Simulation summary

DFT-PBEsol gives Ag migration by the interstitial mechanism in β-Si3N4 [P63/m] (path: the lowest for long-range travel along one line, charge 0) (remark: the supercell may bias an open shell's anisotropy; not checked against measurements) a slope of the migration barrier with tensile biaxial strain in the (001) plane of -8 meV/% and a slope of the migration barrier with tensile strain under uniaxial stress along [100] of -2 meV/%.
HSE06 + transition-state theory with r2SCAN prefactors predicts that an O vacancy in amorphous Ga-Zn oxide (Ga:Zn = 5:1) (174-atom sample no. 7) (remark: a learned potential made the glass; not checked against measurements) has a log10 of the defect's diffusivity in cm²/s (at 100 °C, Fermi level at the conduction band minimum, with trapping at charge 0) of -29.1, a log10 of the defect's diffusivity in cm²/s (at 200 °C, Fermi level at the conduction band minimum, with trapping at charge 0) of -23.2, a log10 of the defect's diffusivity in cm²/s (at 300 °C, Fermi level at the conduction band minimum, with trapping at charge 0) of -19.3 and a log10 of the defect's diffusivity in cm²/s (at 400 °C, Fermi level at the conduction band minimum, with trapping at charge 0) of -16.6.
DFT-HSE06 predicts that a free-standing 1T-HfSe2 monolayer with one Hf atom replaced by vanadium (remark: a charge is only barely stable) has a most stable charge with Fermi level in mid gap of -1 e, a highest stable charge of 0.00 e and a lowest stable charge of -2 e.
DFT (LDA) predicts that charge-compensated Y/Ga co-doped polar orthorhombic Hf0.5Zr0.5O2 (Pca2_1) with Y on 3.12% and Ga on 3.12% of cation sites and vacancies on 1.56% of O sites (0 GPa, Hf15Zr15YGaO63 quasirandom supercell, single configuration) (remark: not checked against measurements) has a lattice constant a of 5.189 Å, a lattice constant b of 5.004 Å and a lattice constant c of 5.027 Å.
CCSD(T)//ωB97X-D3(BJ) gives the splitting of a free IrO2F molecule into neutral IrOF and O fragments (remark: not checked against measurements; some of this molecule's thresholds have a large triples correction) a bond dissociation energy at 0 K of 4.28 eV.
transition-state theory on optB88-vdW//r2SCAN+rVV10 predicts that the reaction Ru(tmm)(CO)3 → Ru(tmm)(CO)2* + CO* (Ru(tmm)(CO)3 = tricarbonyl(trimethylenemethane)ruthenium) at a full inhibitor layer of hexafluoroacetylacetone (enol) (bound by Hhfac → C5HO2F6* + ½ H2; 2.7 per nm²), less one molecule per cell, on bare Cu(111) surface (1.48 nm² supercell, gas pressure 10 Pa) (remark: not checked against measurements; the inhibitors move aside, over an unknown barrier; with estimated vibrations) has a Arrhenius activation energy of the reaction from the adsorbed state (250 °C) of 0.49 eV, a log10 of the rate constant of the reaction from the adsorbed state in s⁻¹ (250 °C) of 8.4, a log10 of the reverse rate constant in s⁻¹ (250 °C) of 5.7 and a log10 of the forward rate per site in s⁻¹, ignoring the reverse reaction (250 °C) of 2.2.
DFT-r2SCAN predicts that titanium replacing gallium (Ti_Ga) in wurtzite gallium mononitride (total magnetization (μB): 0 for q = +1, 1 for q = 0) (remark: one charge would lose its carrier to a band; such energies were too low in their lab check) has a vertical photoionization energy (electron release from charge 0) of 0.32 eV and a vertical emission energy if radiative (hole capture at charge 0) of 2.04 eV.
r2SCAN-D4//ωB97X-D3(BJ) predicts that the gas-phase protolysis MoO2Cl2 + (CH3)3CNH2 → MoO2((CH3)3CNH)Cl + HCl (remark: the same calculation in ωB97M-V missed its lab check on activation energies) has an activation enthalpy at 298 K (from separated reactants, singlet path) of 25.7 kJ/mol.
r2SCAN with HSE06 band edges gives potassium replacing aluminum (K_Al) in zinc-blende aluminium arsenide (remark: may be too deep; not converged with the cell's size) a transition level above valence band (+1/0) of 0.27 eV and a transition level below conduction band (+1/0) of 1.82 eV.
transition-state theory on rev-vdW-DF2//r2SCAN+rVV10 predicts that the reaction RuO4 → RuO3* + O* at a full inhibitor layer of benzotriazole (bound by benzotriazole → C6H4N3* + ½ H2; 5.0 per nm²), less one molecule per cell, on bare TiN(100) (1.78 nm² cell, gas at 10 Pa) (remark: not checked against measurements; from a constrained structure, not a true saddle; the adsorbed precursor is ionized, so this holds only at about one per cell; the rate leaves out the wait in a deeper state, so may be far too fast; the top may be a constrained point on the way into the layer; with estimated vibrations) has a log10 of the net rate per site in s⁻¹, ignoring competing reactions (150 °C) of -6.8, a log10 of the net rate per site in s⁻¹, ignoring competing reactions (250 °C) of -5.4 and a log10 of the net rate per site in s⁻¹, ignoring competing reactions (350 °C) of -4.4.
ωB97M-V//PBE0-D3(BJ) predicts that the gas-phase reaction Ir(EtCp)(cod) → IrH(cod) + cyclo[C(CHCH3)CHCHCHCH] (cod: 1,5-cyclooctadiene) (remark: this method missed its lab check on main-group barriers; the saddle lies below the separated products) has an activation enthalpy at 298 K (one step) of 336.4 kJ/mol.
transition-state theory on rev-vdW-DF2//r2SCAN+rVV10 predicts that the reaction SiHCl3(g) → SiHCl2* + Cl* (dissociative adsorption; SiHCl2 goes to the As atom and Cl to the Si atom) at the two atoms of one dimer (bare Si and bare As) on otherwise H-covered Si(001)-2×1 (2.36 nm² cell) (remark: r2SCAN+rVV10 missed its lab check on barriers) has a log10 of the rate of crossing the barrier in s⁻¹ (from the gas at 1 Torr, per free site, 400 °C) of -3.2, a log10 of the rate of crossing the barrier in s⁻¹ (from the gas at 1 Torr, per free site, 600 °C) of -2.1, a log10 of the rate of crossing the barrier in s⁻¹ (from the gas at 1 Torr, per free site, 800 °C) of -1.4, a log10 of the rate of crossing the barrier in s⁻¹ (from the gas at 1 Torr, per free site, 1000 °C) of -0.8, a log10 of the rate constant of crossing the barrier in s⁻¹ (from the adsorbed state, 400 °C) of 5.7 and a log10 of the rate constant of crossing the barrier in s⁻¹ (from the adsorbed state, 600 °C) of 7.1.
RPBE predicts that F (interstitial) at a grain boundary in NiAl (CsCl prototype, symmetric tilt, Σ5 (210)[001]) (GB solute coverage = 1.36 atoms nm⁻²) (remark: not checked against measurements) has a segregation energy from the same sort of site in bulk NiAl (negative if bound) (most stable site) of -1.90 eV.
transition-state theory on HSE06-D3(BJ)//r2SCAN+rVV10 predicts that MoCl5 adsorbed on a full inhibitor layer of acetylacetone (enol) (bound by Hacac + OH* → C5H7O2* + H2O; 3.1 per nm²) on OH-terminated amorphous Ta2O5 (4.7 OH nm⁻²) (simulation cell cross-section 1.27 nm²) (remark: not checked against measurements; one patch of a glass that a learned potential made; the slab has a lower form; with estimated vibrations) has a Arrhenius activation energy of molecular desorption (400 °C) of 0.96 eV, a log10 of the rate constant of molecular desorption in s⁻¹ (250 °C) of 7.7, a log10 of the rate constant of molecular desorption in s⁻¹ (400 °C) of 9.8 and a log10 of the rate constant of molecular desorption in s⁻¹ (550 °C) of 11.0.
ωB97M-V//r2SCAN+rVV10 predicts that the reaction Zn* + 2 F* + 2 SiBr4(g) → Zn vacancy + ZnBr2(g) + 2 SiFBr3(g) at a top Zn atom (originally bonded to 4 F and 1 O) on fluorinated wurtzite ZnO(10-10), with 11.9 F per nm² (1.34 nm² cell) (remark: r2SCAN+rVV10 missed its lab check on which materials etch; the surface is metastable, as it has a lower form) has an overall reaction energy per atom removed of -0.10 eV.
PBE0-D3(BJ)//ωB97X-D3(BJ) predicts that the reactant complex of the gas-phase insertion MoF5 + SiCl2 → Mo(SiCl2F)F4 (doublet) (remark: not checked against measurements) has an enthalpy at 298 K relative to the separated reactants of -90.0 kJ/mol.
r2SCAN ΔSCF predicts that a pair made of hydrogen at an interstitial site and magnesium replacing silicon (H_i–Mg_Si) in 4H-carborundum (4H polytype, charge -1, on the Si site with 4 C at 1.88 to 1.89 Å, atom: Mg with 1 H at 1.73 Å and 4 C at 2.00 to 2.55 Å, part of the defect) (remark: such values missed their lab check, which had only other elements; the frozen core may make Mg's shifts 10 to 20% too large) has a core-level Mg 2p binding-energy shift (relative to Mg on Si's site at charge -2) of 1.08 eV, an initial-state part of the Mg 2p shift (relative to Mg on Si's site at charge -2) of 1.07 eV and a final-state (screening) part of the Mg 2p shift (relative to Mg on Si's site at charge -2) of 0.01 eV.
harmonic transition-state theory on r2SCAN+rVV10//rev-vdW-DF2 predicts that the elementary step MoF3* → MoF2* + F* on β-Mo2N(001) (Mo/N termination) (remark: the same calculation in rev-vdW-DF2 missed its lab check on barriers) has a log10 of the forward rate constant in s⁻¹ (200 °C) of 6.8, a log10 of the forward rate constant in s⁻¹ (300 °C) of 7.8, a log10 of the forward rate constant in s⁻¹ (400 °C) of 8.6 and a log10 of the backward rate constant in s⁻¹ (300 °C, per site at unit coverages) of 8.1.
CCSD(T)//ωB97X-D3(BJ) predicts that gaseous SeHEt (name: ethylhydridoselenium) has a vertical ionization energy of 8.88 eV.
ωB97X-D3(BJ) gives gaseous Hf(OMe)⁺ (singlet, cation of: methoxohafnium) a zero-point energy of 1.141 eV, a lowest harmonic wavenumber of 171 cm-1 and a highest harmonic wavenumber of 3204 cm-1.
DFT-r2SCAN predicts that ruthenium replacing aluminum (Ru_Al) in cubic aluminum monophosphide (remark: this charge state isn't settled) has a Bader charge of the Ru atom (defect charge -1) of 0.17 e.
rev-vdW-DF2//r2SCAN+rVV10 gives the removal of one surface atom as SiCl4(g) on SiO2(0001) (α-quartz, initially bare, Si-O-Si terminated) after O → 2 Cl substitution at 3.5 sites/nm² (1.44 nm^2 surface supercell) (remark: not checked against measurements; a rebuilt layer, which a real surface needn't reach; an upper bound) a removal energy (at the easiest site found, with any ligands taken from the surface) of 4.16 eV.
DFT-HSE06 gives oxygen vacancy with incorporated hydrogen near the interface between amorphous Al2O3 and the amorphous SiO2 beneath it (1.2 Å deep in a-Al2O3, measured from interface 1) (remark: one site in one model; the passivant doesn't stay bonded at the defect; includes a wider rearrangement of the stack; this method missed its lab check) a transition level above valence band of amorphous Al2O3 (+3/+1) of 2.30 eV.
ωB97M-V//ωB97X-D3(BJ) gives gaseous SnCl3(NMe3) (name: trichloro(trimethylamine)tin) (remark: not checked against measurements) an adiabatic electron affinity (the anion is in loosely held pieces) of 3.33 eV.